First-principles data

With DFT-r2SCAN, we obtain for LaAlPAs (space group R3m) a lowest Γ-point phonon frequency excluding acoustic modes (imaginary reported as negative) of -35.60 cm⁻¹.

With DFT (LDA), we obtain for Tl2Ga2STe3 (space group P3m1) (remark: without LO-TO splitting) a highest-frequency Γ mode without LO–TO splitting of 280 cm⁻¹.

Calculations on RbMg2BO3Br2 (space group R32) with DFT-PBEsol yield a second-order elastic constant C13 of 18.06 GPa, a second-order elastic constant C33 of 29.16 GPa, a second-order elastic constant C44 of 5.44 GPa, a Poisson's ratio νH in the Hill approximation of 0.328, a longitudinal wave speed cL in a polycrystal of 4.163 km/s and a shear sound speed (polycrystalline) of 2.108 km/s.

Calculations on CaPdBi (space group F-43m) with MS-B86bl yield an enthalpy of formation of -0.70 eV/atom.

Calculations on Nb3CrRu4 (space group Im-3m) with PET-OMat-S (machine-learned potential) yield an enthalpy of formation of -0.07 eV/atom.

With HSE03, we obtain for Nb2Co (space group I4/mcm) a calculated band-gap energy of 0.00 eV.

Calculations on HfNb2 (space group Cmcm) with DFT-HSE06 yield a DOS near EF (about ±0.2 eV) of 0.957 states/eV per atom.

Calculations on Ag2GaBTe2Se2 (space group C2) with PBEsol+D3 yield a mixing energy relative to Ag2GaBSe4 and Ag2GaBTe4 in the I-4 structure of 7.721 meV/atom.

Calculations on Ni2AuPb (space group Fm-3m) with BEEF-vdW yield a second-order elastic constant C44 of 43.16 GPa and a Poisson's ratio νH in the Hill approximation of 0.393.

With PET-OMat-S (machine-learned potential), we obtain for TiWAl (space group Cmcm) a cell volume per atom of 15.8 A^3/atom.

With rev-vdW-DF2, we obtain for Be2Ge2BiSb3 (space group C2) (on the lattice of Be2Si2BiSb3) a DOS near EF (about ±0.2 eV) of 0.035 states/eV per atom.

With DFT-r2SCAN, we obtain for Nb2Mo3 (space group R-3m) (at 2 GPa) a cell parameter a of 4.513 Å, a length of lattice vector c of 13.91 Å, a calculated density of 9.615 g/cm³, an average distance from each atom to its closest neighbor of 2.740 Å, a minimum first-shell distance around Mo of 2.730 Å and a longest Mo bond length in the first coordination shell of 2.802 Å.

Calculations on half-Heusler TaRhSn with DFT-HSE06 yield a calculated band-gap energy of 1.63 eV.

Calculations on Ba2AuCu (space group R3m) (uniaxial strain ∥ [1-100]: +2.4%) with r²SCAN+SOC yield a DOS near EF (about ±0.2 eV) of 0.661 states/eV per atom and an average Fermi velocity of 3.435 10⁵ m/s.

Calculations on CaNiSi2 (space group P63/mmc) with SOGGA yield a DOS near EF (about ±0.2 eV) of 0.321 states/eV per atom.

With DFT-HSE06, we obtain for TaRu3 (space group Pm-3m) a cell volume per atom of 14.3 A^3/atom.